formula & symmetry & case & method & remark & result \\
\hline
wurtzite ZnO & - & (0001) film at -2% biaxial strain, single domain & DFT (PBEsol) & not checked against measurements & piezoelectric modulus e$_{33}$ 1.03 C m⁻²; piezoelectric modulus e$_{31}$ -0.81 C m⁻²; piezoelectric modulus e$_{15}$ -0.58 C m⁻²; clamped-film piezoelectric coefficient e$_{31}$,f -1.29 C m⁻² \\
B-Ta$_2$O$_5$ & - & Mg$_{\mathrm{Ta}}$ center & DD-RSH-CAM & this charge state isn't settled & r$_{min}$(Mg–O), charge state q = -3 1.96 Å; distance of the Mg atom from the lattice site, charge -3 0.07 Å \\
HfZrO$_4$ & Cmmm, no. 65 & Co$_{\mathrm{Zr}}$ center & hybrid DFT (HSE06) & - & r$_{min}$(Co–O), charge state q = +3 1.77 Å; distance of the Co atom from the lattice site, charge +3 0.28 Å; r$_{min}$(Co–O), charge state q = 0 1.93 Å; distance of the Co atom from the lattice site, charge 0 0.00 Å; r$_{min}$(Co–O), charge state q = -1 1.98 Å; distance of the Co atom from the lattice site, charge -1 0.00 Å \\
single Cl-for-O substitution in an amorphous oxide with cation composition In:Ga:Zn = 1:1:2 & - & where the host O had bonds of 1.90, 2.08, 2.09 and 2.25 Å to Ga, Zn, In and Zn, respectively & DFT (r2SCAN) & a learned potential made the glass; not checked against measurements; one site in one model & reaction energy for filling the oxygen vacancy with ½Cl$_2$ (charge state 0 → +1, Fermi level at the CBM, negative if favorable) -1.96 eV; reaction energy for filling the oxygen vacancy with ½Cl$_2$ (charge state +2 → +1, Fermi level at the CBM, negative if favorable) -1.73 eV \\
missing O atom near the interface of amorphous Al$_2$O$_3$ with amorphous InGaZn$_4$O$_7$ & - & site with 1 Ga, 1 In and 1 Zn neighbors in amorphous InGaZn$_4$O$_7$, 3.8 Å away from interface 2 & DFT (r2SCAN) & one site in one model; a metastable level in HSE06; the glass itself may hold the carrier; the same calculation in HSE06 missed its lab check & +1/0 trap level above the valence band edge of amorphous InGaZn$_4$O$_7$ 0.62 eV \\
solution-phase Si-Si bond oxidation of SiH(SiH$_3$)(OH)-SiH$_3$ (Si cluster model, oxidizer: H$_2$O$_2$, solvent: water) & - & 3 additional explicit water molecules, 1 M etchant, stepwise oxidation, alternative to the lowest pathway found & LC-ωPBE-D3(BJ)/SMD//B3LYP-D4 & this method missed its lab check & maximum Gibbs energy rise from the reactants or any minimum to a later transition state at 25 °C 132.6 kJ/mol \\
monoclinic HfO2 & P21/c & C on O's site next to Si on Hf's site, charge +1, spin 1/2, on the O site with 4 Hf at a mean 2.20 Å, about C1 symmetry, nucleus: Hf with 7 O at 2.02 to 2.30 Å, 3.19 Å from the atom with the most spin & hybrid DFT (HSE06) & this charge is never the stable one; the isotropic part lacks core polarization & ¹⁷⁷Hf isotropic hyperfine parameter a$_{iso}$ 14.7 MHz; ¹⁷⁷Hf anisotropic hyperfine parameter b (A∥ = a + 2b) 1.10 MHz \\
zinc-blende CdTe & F-43m & As on Te's site next to interstitial H, charge 0, C3v symmetry, atom: the defect's H, with 1 As and 1 Cd as neighbours & DFT (r2SCAN) & - & As–H–Cd bond angle 180 ° \\
t-Hf$_{0.5}$Zr$_{0.5}$O$_2$ (space group P42/nmc) co-doped with 3.12% La and 3.12% Gd on cation sites plus 1.56% compensating V_O per O site & - & zero stress, one Hf$_{15}$Zr$_{15}$LaGdO$_{63}$ special quasirandom structure (SQS) & hybrid DFT (HSE06) & not checked against measurements; the tetragonal cell is distorted, and is tetragonal only on average; 4f levels left out & computed VBM–CBM gap (counting any defect levels) 5.66 eV \\
gas-phase reaction InCl2(NEtMe) → InHCl2 + MeN=CHMe & - & - & transition-state theory on ωB97M(2)//PBE0-D3(BJ) & not checked against measurements & lg(k∞/s⁻¹) at T = 200 °C -3.7; lg(k∞/s⁻¹) at T = 300 °C -0.7; lg(k∞/s⁻¹) at T = 400 °C 1.4 \\
InGaZnO$_4$ glass & - & one He atom, at rest in the deepest energy well of a single cell, centered 1.35 Å from the closest atom of the undisturbed matrix, with a closest contact of 2.55 Å between He and O & r2SCAN+rVV10 & a learned potential made the glass; bonds of the glass change & highest harmonic eigenfrequency of the guest with the glass immobilised 350 1/cm; 2nd highest harmonic eigenfrequency of the guest with the glass immobilised 310 1/cm; 3rd highest harmonic frequency from the guest-only partial Hessian 140 1/cm \\
InAl$_7$N$_8$ & Cm, no. 8 & Zr$_{\mathrm{Al}}$ center, ordered alloy, Wyckoff position 4b coordinated by 4 N atoms at 1.90 Å on average, using elemental reservoirs & rev-vdW-DF2 with HSE06 band edges & not checked against measurements & energy of defect formation with the Fermi level at the gap centre 0.41 eV; most stable charge state with the Fermi level at midgap 1 e \\
reactant-side complex (gas-phase oxidative addition, PtCl2(CO)2 + H2O → PtH(OH)Cl2(CO)2) & - & singlet & ωB97X-D3(BJ) & - & distance between the O and H atoms whose bond is broken in the reaction 0.97 Å; Mayer bond order (MBO) of the O–H bond cleaved during the reaction 0.97; separation of the platinum and oxygen atoms between which the reaction forms a bond 3.31 Å; Mayer bond order (MBO) of the Pt–O bond created during the reaction 0.07; separation of the platinum and hydrogen atoms between which the reaction forms a bond 3.07 Å; Mayer bond order (MBO) of the Pt–H bond created during the reaction 0.00 \\
dimerized Si(100) (2×1) with a monolayer of Cl, one on each dimer atom & - & C atom (in C4H10Al; bonded to 3 H and C; one of 2 alike) of reacted AlEt3 (split into C4H10AlCl (with Cl from the slab, with no bond to the surface) and C2H5 (on Si)), coverage = 0.85/nm2 & HSE06 ΔSCF on r2SCAN+rVV10 geometries & not checked against measurements; other products may be lower & C 1s CLS (zero at C attached to 3 H and C in gas-phase AlEt3) -0.90 eV \\
gaseous GeH2(tBu) & - & name: (tert-butyl)dihydridogermanium & ωB97X-D3(BJ) & - & energy of zero-point vibrations 3.706 eV \\
clean TiN(100) & - & reaction Ru(PhEt)(Et-chd) → Ru(PhEt)* + Et-chd* (Ru(PhEt)(Et-chd) = (1-ethyl-1,4-cyclohexadiene)(ethylbenzene)ruthenium) at a full inhibitor layer of bis(dimethylamino)dimethylsilane (bound by SiMe2(NMe2)2 → SiC4H12N* + C2H6N*; 1.1 per nm²), supercell area 1.78 nm², p$_{gas}$ = 10 Pa & transition-state theory on r2SCAN+rVV10 & not checked against measurements; a spectator ligand has slipped on or left its metal; a structure isn't fully relaxed; from a constrained structure, not a true saddle; its electronic state is in doubt; with estimated vibrations & Arrhenius parameter E$_a$ for the rate constant from the adsorbed state at 250 °C 2.68 eV; log10 of the frequency factor for reaction of the adsorbed molecule in s⁻¹ at 250 °C 13.9; base-10 logarithm of the unimolecular rate constant from the adsorbed state in s⁻¹ at 250 °C -11.9 \\
gas-phase reaction AlH2(OH) → AlH + H2O & - & - & CCSD(T)//PBE0-D3(BJ) & not checked against measurements & one-step enthalpy of the transition state relative to the reactants at 298 K 310.8 kJ/mol \\
P21/c-phase Hf$_{0.5}$Zr$_{0.5}$O$_2$ with 6.25% of cation sites La, 6.25% of cation sites Ga and 3.12% of O sites vacant to compensate charge & - & zero stress, one Hf$_{14}$Zr$_{14}$La$_2$Ga$_2$O$_{62}$ special quasirandom structure (SQS) & DFT (PBEsol) & - & mean static dielectric constant at fixed strain 21.4; minimum principal value of the static relative permittivity tensor at fixed strain 18.0; intermediate principal value of the clamped static dielectric tensor 22.5; greatest principal value of the static relative permittivity tensor at zero strain change 23.7 \\
amorphous In-Ga oxide (In:Ga = 2:1) & - & O atom (bonded to 3 In and 1 Ga; 3.16 Å from the defect) at interstitial H (charge -1; as H on metal; nearest metals In at 1.9 Å, Ga at 2.4 Å, In at 2.6 Å, Ga at 2.9 Å and In at 3.0 Å) & DFT (r2SCAN) & such values missed their lab check; a learned potential made the glass; usually not the lowest form at this charge & ¹⁷O quadrupolar coupling constant C_Q -3.84 MHz; EFG tensor asymmetry 0.80 \\
amorphous multicomponent oxide with In, Ga and Zn cations in a mole ratio of 3:1:1 & - & O atom (bonded to 4 In at 2.09 to 2.36 Å), quenched sample no. 4, free of defects & LAK on r2SCAN geometries & such values missed their lab check; a learned potential made the glass & ¹⁷O quadrupolar coupling constant C_Q 2.62 MHz \\
α-quartz SiO$_2$(0001) with a silanol number of 9.7 OH/nm² (all geminal) & - & etch step (*O)SiF3 + HCl(g) + H2O(g) → *OH + H2O(g) + SiClF3(g) (HCl breaking the last Si-O back bond, with H2O as the proton's relay; once the site has reacted with 1 HF), 1.44 nm² surface cell & r2SCAN+rVV10 & - & vibrational zero-point correction to the saddle-point energy relative to the infinitely separated reactants 0.25 eV; zero-point energy correction to the reaction energy from separated reactants to separated products 0.10 eV \\
BuOH adsorbed on Mo(110), with half a layer of O in threefold hollows (2×1) & - & not dissociated, surface concentration 0.89E14 cm-2 & rev-vdW-DF2 & - & shortest O(adsorbate)-Mo(surface) bond length 2.37 Å \\
RuBr$_2$⁺ formation from gas-phase RuBr$_3$ (e⁻ + RuBr$_3$ → RuBr$_2$⁺ + Br + 2e⁻) & - & - & r2SCAN-D4//ωB97X-D3(BJ) & not checked against measurements; a ground state's spin is unsure & thermodynamic threshold (T = 0 K) 11.42 eV \\
freestanding (110)-oriented film of rocksalt MgO (Fm-3m, 10 cation layers thick) & - & double-sided adsorption, 1 NH$_3$ per side per (2×2) cell of 50 Å² & r2SCAN+rVV10 & not checked against measurements; sensitive to the arrangement of H & absolute vacuum-level difference between the two surfaces 0.00 eV; ionisation energy minus that of the adsorbate-free film (taken from the bulk valence band edge, mean of both sides) -0.05 eV \\